crystal & symmetry & system & theory & remark & DOS near E$_F$ (about ±0.4 eV) [states/eV per atom] \\
\hline
WTiZrHf$_2$N$_5$ & Imm2 & - & DFT (PBEsol) & - & 0.393 \\
TiHf$_2$N$_3$ & Immm & - & r2SCAN meta-GGA & - & 0.359 \\
LiMg2Pt & Fm-3m & neutral Pt vacancy, 32-atom cell & r2SCAN+rVV10 & - & 0.337 \\
SnSi$_5$C$_4$Ge$_2$ & P3m1 & As$_{C}$ (site 4 of 4), 1 of 12 replaced & TPSS & - & 0.169 \\
pyrite-type platinum diantimonide & - & In$_{Sb}$, 1 of 16 replaced & DFT (PBE) & - & 0.316 \\
Ti2CuAl & P4/mmm & neutral Cu-on-Al antisite, 32-atom cell & r2SCAN meta-GGA & - & 0.974 \\
W$_3$Ta$_2$N$_5$ & P$\bar{6}$m2 & C$_{N}$ (next to 6 Ta), 20% C-doped & DFT (PBEsol) & - & 0.395 \\
Al & Fm-3m & neutral O interstitial, 27-atom cell & DFT (PBE) & doubtful & 0.384 \\
AlIn$_4$N$_2$Sb$_3$ & Cm & Ge$_{Sb}$ (next to 4 In), 1 of 9 replaced & r2SCAN meta-GGA & - & 0.224 \\
PtPdSi2 & Pmn21 & - & DFT (PBE) & - & 0.254 \\
Ni4GeSi3 & Pm & - & DFT (PBEsol) & - & 0.304 \\
NbTa$_5$C$_3$ & Cm & - & revTPSS & - & 0.303 \\
SnPt2Se6 & P-3m1 & neutral Se-on-Sn antisite, 36-atom cell & PBE+D3(BJ) & - & 0.201 \\
LiSb & P4/mmm & neutral Sb-on-Li antisite, 32-atom cell & TPSS & doubtful & 0.317 \\
AlIn$_2$N$_2$As & Pm & Se$_{N}$ (site 1 of 4), 25% Se-doped & DFT (PBEsol) & - & 0.196 \\
PtTi$_7$Si$_8$ & Pm & As$_{Si}$ (site 1 of 8), 1 of 16 replaced & DFT (PBEsol) & - & 0.570 \\